DFT results

When As_In at the (110) APB in indium phosphide in F-43m, no. 216 (after sliding sideways from the ideal structure, charge 0) is calculated with DFT-r2SCAN, the Bader charge of As at the site nearest the fault plane is 0.08 e, the distance between arsenic and its closest atom, for As on the site nearest the fault plane is 2.416 Å, the net atomic charge of As from Bader analysis, far from the fault is 0.41 e, the nearest-neighbor distance of As far from the fault is 2.521 Å and the V_rel (far from the fault) is 0.3 Å³.
We ran DFT-HSE06 on Zn on Si's site in Si2N2O in Cmc21 (charge +1, spin 3/2, about C1 symmetry, nucleus: N with 2 Si at 1.74 to 1.75 Å and 1 Zn at 1.97 Å, with the most spin, mean of 2 alike) (remark: not fully relaxed) and found that its ¹⁴N isotropic hyperfine coupling constant is 10.4 MHz, its ¹⁴N anisotropic hyperfine constant b (A∥ = a + 2b) is 12.5 MHz, its ¹⁴N nuclear quadrupole coupling constant is 4.83 MHz, its electric field gradient asymmetry parameter is 0.34, its Voronoi spin population of the atom is 0.829 electrons and its local s-channel spin population (PAW-sphere projection) is 0.021 electrons.
We ran scalar-relativistic Hartree-Fock on a free pair of neutral bromine and lanthanum atoms (lowest electronic state found, relative to the separate atoms) (remark: not checked against measurements) and found that its pair potential V(r) at r = 0.3 Å is 11410.9 eV, its pair potential V(r) at r = 0.35 Å is 7756.7 eV, its pair potential V(r) at r = 0.4 Å is 5310.1 eV, its pair potential V(r) at r = 0.45 Å is 3765.4 eV, its pair potential V(r) at r = 0.5 Å is 2768.7 eV and its pair potential V(r) at r = 0.6 Å is 1604.5 eV.
We ran HSE06 on r2SCAN+rVV10 geometries on layered hexagonal phase of ZnO with a magnesium cation fraction of 66.7%, constrained to stay flat (clamped to the wurtzite phase's (0001) plane at 0% biaxial strain, one quasi-random Mg32Zn16O48 cell) (remark: not checked against measurements) and found that its energy relative to the wurtzite film is 169.7 meV per formula unit.
When a polar Pca2_1 HfO2(001) slab between the Ta faces of two TaN(111) electrodes shorted together (8 cation planes thick, rock-salt TaN strained to fit the film, abrupt single-domain model, polarization counted from cubic fluorite) is calculated with TASK on r2SCAN+rVV10 geometries (remark: the same calculation in r2SCAN+rVV10 missed its lab check; an electrode reconstructed; includes any change in the interface's bonding), the switching-induced shift of the electron injection barrier (P away from minus toward the electrode) is -0.73 eV.
We ran RPBE + harmonic transition-state theory on rescaled r2SCAN geometries and vibrations on migration of the O interstitial in osmium in P6_3/mmc, no. 194 (in the fastest direction, along [001], under 1 bar each of H2O and H2, as if the solution stayed dilute and no compound formed) (remark: the same calculation in r2SCAN missed its lab check on diffusivities; reaching this path from the most stable site may cost more) and found that its log₁₀ of the permeability Φ (atoms m⁻¹ s⁻¹) at 100 °C is -68.0, its log₁₀ of the permeability Φ (atoms m⁻¹ s⁻¹) at 400 °C is -28.8 and its log₁₀ of the permeability Φ (atoms m⁻¹ s⁻¹) at 800 °C is -10.5.
We ran rev-vdW-DF2 on the surface reaction cyclo[CH(O)CH2CH2CHCHCH](ads) → cyclo[CH(O)CH2CHCHCHCH](ads) + H(ads) on Rh(111) (remark: this method missed its lab check) and found that its activation barrier relative to the adsorbed reactant is 0.50 eV.
When the clean p(2×2)-reconstructed Ge(100) surface with asymmetric (buckled) dimers after uptake of 4.7 F atoms/nm² (1.28 nm² cell) is calculated with r2SCAN+rVV10 (remark: from a provisional projection), the initial mean ICOHP of intact Ge–Ge backbonds, surface Ge later bonded to 1 added F is -4.86 eV and the post-modification mean ICOHP of surviving Ge-Ge back bonds at surface Ge bonded to 1 added F is -5.10 eV.
We ran rev-vdW-DF2 on the splitting of surface-bound SiClF3 into surface-bound SiClF2 and one fluorine adatom on the silicon/titanium-terminated (131) face of C54 TiSi2 (a-axis shortest, c-axis longest) (remark: not checked against measurements) and found that its ΔE_rxn (species adsorbed separately) is -1.82 eV.
We ran DFT (LDA) on bilayer MoS2 (0° twist, halfway between AbA BcB and AbA CaC) (at +4% biaxial strain, sites lettered from the bottom, anions in capitals) (remark: not checked against measurements) and found that its energy relative to AbA BcB stacking is 22.86 meV per unit cell and its interlayer separation measured between the facing planes of atoms is 2.962 Å.
We ran harmonic transition-state theory on optB88-vdW//rev-vdW-DF2 on SiH3N(C(CH3)(NCH3))(CH3)* → SiH2N(C(CH3)(NCH3))(CH3)* + H* on the Co/Si-terminated CoSi(100) surface (remark: the same calculation in rev-vdW-DF2 missed its lab check on barriers; it probably has a faster way to split) and found that its base-10 logarithm of the forward reaction rate constant in s⁻¹ at 200 °C is 12.8, its base-10 logarithm of the forward reaction rate constant in s⁻¹ at 300 °C is 12.9, its base-10 logarithm of the forward reaction rate constant in s⁻¹ at 400 °C is 13.0, its 300 °C reverse rate constant per site at unit coverages, log10(k/s⁻¹) is 10.9 and its log10 of the probability of reaction per surface impingement from the gas at 300 °C is 0.0.
We ran r2SCAN+rVV10 on the reaction Si-N + NH3 → Si-NH2 + H-N of one molecule with one Si-N bond in amorphous hydrogenated silicon-rich nitride (SiN:H) with 13 atomic percent hydrogen (simulation cell Si52N56H16) (at one 1.78 Å bond picked as typical, with the attacked Si bonded to 3 N and 1 Si, and the leaving N to 3 Si at angles of 116° and 122° to the bond, with the molecule beside it, before it reacts) (remark: the glass is a bond-switching model) and found that its net Bader charge of the silicon atom under attack is 2.29 e, its Bader charge of the leaving nitrogen is -2.29 e, its Bader charge of the molecule-derived N is -1.25 e and its transferred-H Bader charge is 0.41 e.
We ran HSE06 ΔSCF on r2SCAN+rVV10 geometries on an O atom (in C2F3O2; bonded to C, and to Si of the surface) of reacted CF3COOH (split into C2F3O2 (on Si) and H (on N)) on amorphous Si3N4 (NH2: 4.3 nm⁻², NH: 4.3 nm⁻²) (coverage 0.86 per nm²) (remark: not checked against measurements; one small patch, and a learned potential made the glass; the surface is metastable, as it has a lower form; other products may be lower) and found that its O 1s CLS vs. C-bonded O in gas-phase CF3COOH is -1.74 eV.
We ran scalar-relativistic Hartree-Fock on an isolated pair of neutral Fe and Ag atoms (lowest electronic state found, relative to the separate atoms) (remark: not checked against measurements) and found that its pair potential V(r) at r = 0.7 Å is 572.1 eV, its pair potential V(r) at r = 0.8 Å is 335.7 eV, its pair potential V(r) at r = 0.9 Å is 207.8 eV, its pair potential V(r) at r = 1 Å is 134.2 eV, its pair potential V(r) at r = 1.1 Å is 89.67 eV and its pair potential V(r) at r = 1.2 Å is 60.35 eV.
We ran DFT-PBEsol on interstitial H at the Σ11 (113)[1-10] symmetric tilt grain boundary in L12 Al3Sc (0.9 solute atoms per nm²) (remark: not checked against measurements) and found that its segregation energy from the same sort of site in bulk Al3Sc (negative if bound) at the most stable site is -0.67 eV.
We ran binary-encounter-Bethe (BEB) theory on Hartree-Fock orbitals with an ωB97M-V threshold on gaseous Zn(NHtBu) (name: (tert-butylamido)zinc) (remark: not checked against measurements) and found that its total ionisation cross section σ_ion for 50 eV electrons is 15.0 Å², its total ionisation cross section σ_ion for 70 eV electrons is 15.9 Å², its total ionisation cross section σ_ion for 100 eV electrons is 15.6 Å², its total ionisation cross section σ_ion for 200 eV electrons is 12.7 Å², its total ionisation cross section σ_ion for 500 eV electrons is 7.72 Å² and its total ionisation cross section σ_ion for 1000 eV electrons is 4.79 Å².